Simulation summary

ZnBeSe2 (space group Pna21) by r2SCAN shifted to the HSE06 gap → refractive index in the long-wavelength limit 2.41, ion-clamped dielectric constant 5.81, index of refraction n for 589 nm light 2.52, optical birefringence (λ → ∞) 0.033, optical birefringence at 589 nm 0.039, Abbe's number 19
C6H8N4O4 (space group Cc, #9) by r2SCAN+rVV10 shifted to the HSE06 gap → refractive index in the long-wavelength limit 1.74, ion-clamped dielectric constant 3.04, index of refraction n for 589 nm light 1.78, optical birefringence (λ → ∞) 0.270, optical birefringence at 589 nm 0.292, Abbe's number 28
ZnF2 (zinc(II) fluoride) (space group P42/nmc, #137) by r2SCAN shifted to the HSE06 gap → refractive index in the long-wavelength limit 1.53, ion-clamped dielectric constant 2.33, index of refraction n for 589 nm light 1.54, optical birefringence (λ → ∞) 0.019, optical birefringence at 589 nm 0.019, Abbe's number 80 [observed: ZnF2 (rutile, P42/mnm): refractive index = 1.497 (single crystal)]
C12H4Cl8CrN2 (space group C2/c, #15) by r2SCAN+rVV10 shifted to the HSE06 gap → refractive index in the long-wavelength limit 2.11, ion-clamped dielectric constant 4.47, index of refraction n for 589 nm light 2.75, optical birefringence (λ → ∞) 0.556, optical birefringence at 589 nm 1.257, threshold energy for direct absorption of 1 per micrometer 2.16 eV
α-HgI2 (space group P42/nmc) by r2SCAN shifted to the HSE06 gap with spin–orbit coupling → refractive index in the long-wavelength limit 2.36, ion-clamped dielectric constant 5.57, index of refraction n for 589 nm light 2.68, optical birefringence (λ → ∞) 0.045, optical birefringence at 589 nm 0.078, threshold energy for direct absorption of 1 per micrometer 1.87 eV [observed: refractive index = 2.7 (at 589 nm, higher of two listed values), size of the birefringence = 0.293 (tetragonal, at 589 nm)]
CuAg2F4 (space group C2/m, #12) by r2SCAN shifted to the HSE06 gap → refractive index in the long-wavelength limit 1.86, ion-clamped dielectric constant 3.45, index of refraction n for 589 nm light 1.93, optical birefringence (λ → ∞) 0.153, optical birefringence at 589 nm 0.223, threshold energy for direct absorption of 1 per micrometer 2.94 eV
BiAuNaK (space group P21/m, #11) by r2SCAN shifted to the HSE06 gap with spin–orbit coupling → refractive index in the long-wavelength limit 3.60, ion-clamped dielectric constant 12.9, index of refraction n for 589 nm light 3.51, optical birefringence (λ → ∞) 1.568, optical birefringence at 589 nm 1.263, threshold energy for direct absorption of 1 per micrometer 0.92 eV
CoCuTeO6 (space group Pc, #7) by r2SCAN+U shifted to the HSE06 gap → refractive index in the long-wavelength limit 2.62, ion-clamped dielectric constant 6.84, index of refraction n for 589 nm light 3.11, optical birefringence (λ → ∞) 0.096, optical birefringence at 589 nm 0.073, threshold energy for direct absorption of 1 per micrometer 2.26 eV
Ag2AsPSe4 (space group P1) by r2SCAN+rVV10 shifted to the HSE06 gap → refractive index in the long-wavelength limit 2.86, ion-clamped dielectric constant 8.17, index of refraction n for 589 nm light 3.30, optical birefringence (λ → ∞) 0.298, optical birefringence at 589 nm 0.490, threshold energy for direct absorption of 1 per micrometer 2.35 eV
Mo2SmCsO8 (space group P-3m1, #164) by r2SCAN shifted to the HSE06 gap → refractive index in the long-wavelength limit 1.76, ion-clamped dielectric constant 3.08, index of refraction n for 589 nm light 1.79, optical birefringence (λ → ∞) 0.036, optical birefringence at 589 nm 0.037, Abbe's number 31
TiSe2O6 (space group P21/c, #14) by r2SCAN shifted to the HSE06 gap → refractive index in the long-wavelength limit 2.03, ion-clamped dielectric constant 4.13, index of refraction n for 589 nm light 2.10, optical birefringence (λ → ∞) 0.188, optical birefringence at 589 nm 0.209, Abbe's number 20
NbOCl2 (niobium(IV) oxychloride) (space group C2, #5) by r2SCAN+rVV10 shifted to the HSE06 gap → refractive index in the long-wavelength limit 2.27, ion-clamped dielectric constant 5.17, index of refraction n for 589 nm light 2.46, optical birefringence (λ → ∞) 0.483, optical birefringence at 589 nm 0.728, threshold energy for direct absorption of 1 per micrometer 2.05 eV
K5CoO2Se (space group P4/mmm) by r2SCAN+rVV10 shifted to the HSE06 gap → refractive index in the long-wavelength limit 1.80, ion-clamped dielectric constant 3.24, index of refraction n for 589 nm light 1.94, optical birefringence (λ → ∞) 0.079, optical birefringence at 589 nm 0.216, threshold energy for direct absorption of 1 per micrometer 2.31 eV
SnLiKCl6 (space group P-31c, #163) by r2SCAN+rVV10 shifted to the HSE06 gap → refractive index in the long-wavelength limit 1.70, ion-clamped dielectric constant 2.88, index of refraction n for 589 nm light 1.73, optical birefringence (λ → ∞) 0.012, optical birefringence at 589 nm 0.015, Abbe's number 35
V3OF11 (space group P-1, #2) by r2SCAN+U+rVV10 shifted to the HSE06 gap → refractive index in the long-wavelength limit 1.76, ion-clamped dielectric constant 3.09, index of refraction n for 589 nm light 1.80, optical birefringence (λ → ∞) 0.214, optical birefringence at 589 nm 0.227, Abbe's number 25
Sc2SrS4 (space group Cmcm, #63) by r2SCAN shifted to the HSE06 gap → refractive index in the long-wavelength limit 2.51, ion-clamped dielectric constant 6.32, index of refraction n for 589 nm light 2.72, optical birefringence (λ → ∞) 0.049, optical birefringence at 589 nm 0.058, threshold energy for direct absorption of 1 per micrometer 2.46 eV